Computed values

Q: What does RPBE give for V_RuV_Si in Ru2Si (space group Pnma) (remark: the same calculation in r2SCAN missed its lab check on diffusion in compounds; its lowest form is 2 × Ru vacancy plus Ru on Si's site; a lower path may exist)?
A: The saddle-point energy relative to the unreconstructed defect (along b) is 1.40 eV, the migration barrier (along c) is 1.92 eV, the activation energy of diffusion, formation plus migration (along c, stoichiometric crystal at 300 °C) is 5.16 eV, the migration barrier counted from the lowest metastable state on its path (along c) is 1.54 eV and the saddle-point energy relative to the unreconstructed defect (along c) is 1.45 eV.

Task: estimate the RPBE result for the Nb adatom on Al/Nb-terminated D022 Al3Nb(112) (unreconstructed surface) (remark: the same calculation in r2SCAN missed its lab check on pure metals' adatoms; its lowest form is Nb on Al's site plus Al adatom; a lower path may exist; uses lower magnetic states in which it wasn't relaxed).
Answer: saddle-point energy relative to the unreconstructed defect (across [11-1]) 0.66 eV

Task: estimate the r²SCAN result for interstitial La in LaSi2 (space group I41/amd) (remark: this method missed its lab check on diffusion in compounds; its lowest form is La on Si's site plus Si interstitial; a lower path may exist).
Answer: saddle-point energy relative to the unreconstructed defect (along c) 0.41 eV

Q: What does GGA-PBEsol give for Al on Zr's site paired with one Zr vacancy in ZrAl (space group Cmcm) (remark: the same calculation in r2SCAN missed its lab check on diffusion in compounds; its lowest form is Al vacancy plus 2 × Al on Zr's site)?
A: The saddle-point energy relative to the unreconstructed defect (along c) is 1.46 eV.